Simulation summary

| formula | case | functional | remark | result |
|---|---|---|---|---|
| HCOOH* → COOH* + H* on Ru(0001) already carrying 2.0 × 10¹⁴ CH2CHCHCH2/cm² | 1.02 nm² cell | optB88-vdW//rev-vdW-DF2 | the same calculation in rev-vdW-DF2 missed its lab check on clean surfaces' barriers; any barrier to entering the layer is left out | energy of the transition state relative to the gas-phase reactant -0.57 eV |
| HCOOH* dissociation to HCO* + OH* on Rh(111) with 1.3 acac/nm² preadsorbed | 1.57 nm² cell, acac: acetylacetonate | r2SCAN+rVV10//rev-vdW-DF2 | the same calculation in rev-vdW-DF2 missed its lab check on clean surfaces' barriers; the barrier may be too high, as the path starts above the reactants' lowest state; any barrier to entering the layer is left out; the slab's lower magnetic state isn't used | energy of the transition state relative to the gas-phase reactant -0.50 eV |
| reaction Mo((CH3)3CN)2Cl2* → Mo(CH3C(CH2)(CH3)N)((CH3)3CN)Cl2* + H* on Mo(110) precovered with 2.3 (CH3)3CN per nm² | 1.75 nm² cell | r2SCAN+rVV10//rev-vdW-DF2 | the same calculation in rev-vdW-DF2 missed its lab check on clean surfaces' barriers | energy of the transition state relative to the gas-phase reactant -3.35 eV; energy of the transition state less that on the clean surface, both relative to the gas 2.04 eV |
| Ir(CH2CHCH2)(CO)3_ads → Ir(CO)3_ads + CH2CHCH2_ads on the Ir(111) slab (areal density of preadsorbed CH2CHCH2 = 3.1 nm⁻²) | 1.61 nm² cell | rev-vdW-DF2 | this method missed its lab check on clean surfaces' barriers; the barrier may be far too high, as the path may not begin at the reactant's lowest pose | energy of the transition state relative to the gas-phase reactant -2.29 eV |
| reaction Ni(iPr-amd)2* → Ni(iPr-amd)* + iPr-amd* on Ni/Si-terminated NiSi(111) precovered with 3.9 CH3 per nm² | 1.54 nm² cell, iPr-amd: N,N'-diisopropylacetamidinate | RPBE//rev-vdW-DF2 | the surface itself rearranges; the layer rearranges into a higher form than its reference, and a lower one may exist; a lower path may have been missed; any barrier to entering the layer is left out | energy of the transition state relative to the gas-phase reactant 3.22 eV |
| reaction SiH3N(CH3)2* → SiH2N(CH3)2* + H* on Si-terminated PtSi(011) (axes b < a < c) precovered with 6.3 Cl per nm² | 1.58 nm² cell | RPBE//rev-vdW-DF2 | - | energy of the transition state relative to the gas-phase reactant 2.50 eV |
| the reaction Al(CH3)3* → Al(CH3)2* + CH3* on Al-terminated Al3Ta(110) precovered with 7.2 Br per nm² | 1.4 nm² cell | optB88-vdW//rev-vdW-DF2 | the same calculation in rev-vdW-DF2 missed its lab check on clean surfaces' barriers; the layer has a lower arrangement that the search missed; the surface itself rearranges; counts from the reactant's rearranged layer; may include a further rebuilding of the surface; any barrier to entering the layer is left out | energy of the transition state relative to the gas-phase reactant -0.21 eV |
| the reaction Ni(iPr-amd)2* → Ni(iPr-amd)* + iPr-amd* on Al-terminated NiAl(100) | iPr-amd: N,N'-diisopropylacetamidinate | r2SCAN+rVV10//rev-vdW-DF2 | the same calculation in rev-vdW-DF2 missed its lab check; the path may rise further; only an estimate, as no saddle converged | energy of the transition state relative to the gas-phase reactant -0.77 eV |